First-principles data

tetraboron carbide (B₄C) [Cm, No. 8], substitutional O on the C site, on the 2a site with 4 B neighbours at a mean 1.56 Å, with the pure elements as reservoirs / hybrid DFT (HSE06) (remark: not checked against measurements) / defect formation energy with EF halfway between the VBM and CBM: -1.52 eV / favoured charge state with the Fermi energy at the middle of the band gap: 0.00 e / defect formation energy ΔHD,q (q = +2, EF = EV): -2.33 eV / defect formation energy ΔHD,q (q = 0, EF = EV): -1.52 eV